DFT results

Compound  Space group  Case  Theory  Result
tetragonal AgHg2InTe4  No. 121  -  PET-MAD-S 1.6 (machine-learned potential)  bulk modulus 40 GPa
cubic RuPtZnAl  No. 216  -  r²SCAN  length of lattice vector a 6.011 Å; ρ 11.88 g cm⁻³; nearest-neighbor distance averaged over all atoms 2.603 Å
MnS2  R-3m  +2.4% biaxial strain in the (0001) plane  r²SCAN  total magnetic moment per atom 1.0 μ_B/atom
hexagonal HgMoN2  No. 186  -  AM05  DOS near EF (about ±0.2 eV) 0.208 states/eV per atom